Computed values

Ag$_2$MgSiS$_4$ (Pc) (carriers: holes) was studied in HSE06 with spin-orbit coupling where it matters, at 300 K, where its hole density-of-states effective mass (HSE06) equals 1.35 m₀.

Within HSE06 with spin-orbit coupling where it matters, at 300 K, chalcopyrite BeSiAs$_2$ is found to have a hole density-of-states effective mass (HSE06) of 0.56 m₀.

Within HSE06 with spin-orbit coupling where it matters, at 300 K, cadmium tin phosphide chalcopyrite is found to have a hole density-of-states effective mass (HSE06) of 0.43 m₀.

Within HSE06 with spin-orbit coupling where it matters, at 300 K, Ag$_2$ZnSiS$_4$ (Pc) is found to have a hole density-of-states effective mass (HSE06) of 1.03 m₀.

iridarsenite (iridium diarsenide) was studied in HSE06 with spin-orbit coupling where it matters, at 300 K, where its hole density-of-states effective mass (HSE06) equals 0.85 m₀.

Within HSE06 with spin-orbit coupling where it matters, at 300 K, ordered Cd$_{0.75}$Zn$_{0.25}$Te (P-43m) is found to have a hole density-of-states effective mass (HSE06) of 0.83 m₀.

MgCd$_2$ZnTe$_4$ (I-4) was studied in HSE06 with spin-orbit coupling where it matters, at 300 K, where its hole density-of-states effective mass (HSE06) equals 0.91 m₀.

Within HSE06 with spin-orbit coupling where it matters, at 300 K, GaAl$_2$P$_3$ (Cc) is found to have a hole density-of-states effective mass (HSE06) of 1.25 m₀.

CuAlSiSe$_4$ (I-4) was studied in HSE06 with spin-orbit coupling where it matters, at 300 K, where its hole density-of-states effective mass (HSE06) equals 2.45 m₀.

Within HSE06 with spin-orbit coupling where it matters, at 300 K, TlBSe$_3$ (Cc) is found to have a hole density-of-states effective mass (HSE06) of 1.25 m₀.

Within HSE06 with spin-orbit coupling where it matters, at 300 K, ZnInAsTe (R3m) is found to have a hole density-of-states effective mass (HSE06) of 0.61 m₀.

Within HSE06 with spin-orbit coupling where it matters, at 300 K, Cd2SnSiP4 (I-4) is found to have a hole density-of-states effective mass (HSE06) of 0.84 m₀.

Within HSE06 with spin-orbit coupling where it matters, at 300 K, AlSiTe$_3$ (P-31m) is found to have a hole density-of-states effective mass (HSE06) of 0.77 m₀.

CuGa$_3$As$_2$Se$_2$ (P-4m2) was studied in HSE06 with spin-orbit coupling where it matters, at 300 K, where its hole density-of-states effective mass (HSE06) equals 0.50 m₀.

Within HSE06 with spin-orbit coupling where it matters, at 300 K, Te$_{17}$Se$_{12}$ (P1) is found to have a hole density-of-states effective mass (HSE06) of 1.18 m₀.

Within HSE06 with spin-orbit coupling where it matters, at 300 K, ZnBeGe$_2$N$_4$ (I-4) is found to have a hole density-of-states effective mass (HSE06) of 1.89 m₀.